ordered SnS1.5Te0.5 [No. 166], uniaxial [11-20] strain of -1%
functional: HSE03
remark: doubtful: the step to a band edge, which was taken from another method's bands, may not hold here
computed minimum direct band gap: 0.407 eV

ordered Ge0.5Si0.5O2 [No. 187]
functional: LDA
computed minimum direct band gap: 4.311 eV